[PBEsol + Boltzmann transport with a constant mean free path] AsPd5Tl in P4/mmm, tetragonal, geometry optimized at the r²SCAN level (remark: the same calculation in r2SCAN missed its lab check; a component's sign depends on the scattering that is assumed): ordinary low-field Hall coefficient RH for B ∥ a at 295 K (negative for electrons) = -2.94 ×10⁻¹⁰ m³/C, ordinary Hall resistivity per unit field ρH/B at 295 K for weak B along c (negative for electron-like conduction) = 6.68 ×10⁻¹⁰ m³/C, ordinary RH at 295 K (low-field limit, directional average, negative if electron-like) = 0.265 ×10⁻¹⁰ m³/C
[HSE06 ΔSCF on r²SCAN geometries] α-alumina, vacancy on the Al sublattice paired with interstitial H, charge -2, atom: O with 3 Al at 1.77 to 1.85 Å, 2.0 Å from the defect (remark: such values missed their lab check): ΔEB(O 1s) relative to the perfect crystal = -1.99 eV
[r2SCAN] polar orthorhombic (Pca21) Hf0.25Zr0.75O2 with Ce on 6.25% of the cation sites, stress-free, one quasi-random Zr23Hf7Ce2O64 cell, single domain, axis 1 the long one and 3 along the polarization as counted from fluorite (remark: not checked against measurements): piezoelectric stress constant e33 = -1.52 C/m², piezoelectric stress constant e31 = -1.88 C/m², piezoelectric stress constant e32 = -1.80 C/m², piezoelectric stress constant e15 = -0.27 C/m², piezoelectric stress constant e24 = 0.70 C/m²
[transition-state theory on r²SCAN+rVV10] otherwise clean Si(001)-2×1 with one As atom replacing the atom at the nearest equivalent top site not bonded to the site, reaction H* + H* → H2(g) (recombinative desorption) at the two atoms of one dimer (Si-H and Si-H), surface cell area 2.36 nm² (remark: this method missed its lab check on barriers): lg(k/s⁻¹) at 400 °C = -5.4, lg(k/s⁻¹) at 600 °C = -1.0, lg(k/s⁻¹) at 800 °C = 1.7, lg(k/s⁻¹) at 1000 °C = 3.6
[r²SCAN with HSE06 band edges] monoclinic zirconia, substitutional Pd impurity at the Zr site (remark: a further charge may be stable): most positive stable charge state = 0.00 e, lowest stable defect charge state = -4 e
[rev-vdW-DF2//r²SCAN+rVV10] amorphous Ta2O5 with 4.7 OH/nm², reaction O-H* + HfCl4 → O-HfCl3* + HCl at a full inhibitor layer of (dimethylamino)trimethylsilane (bound by SiMe3(NMe2) + H* → SiC3H9* + C2H7N; 3.9 per nm²), 1.27 nm² surface unit cell (remark: not checked against measurements; one patch of a glass that a learned potential made; the slab has a lower form): ΔE_rxn (separated reactants → separated products) = 1.69 eV
[harmonic transition-state theory on RPBE//rev-vdW-DF2] C–O bond cleavage in chemisorbed CO, leaving C and O adatoms on Mo(111): log10 of the rate constant of the forward reaction in s⁻¹ at 200 °C = 4.6, log10 of the rate constant of the forward reaction in s⁻¹ at 300 °C = 6.0, log10 of the rate constant of the forward reaction in s⁻¹ at 400 °C = 7.0, log10(k_rev/s⁻¹) at 300 °C, per site at unit coverages = 0.9, reactive sticking coefficient at 300 °C (log10) = 0.0
[scalar-relativistic ωB97M-V] isolated neutral H–Si atom pair, zero of energy at infinitely separated atoms, lowest electronic state obtained (remark: not checked against measurements): potential energy of interaction with the atoms 1.2 Å apart = -1.930 eV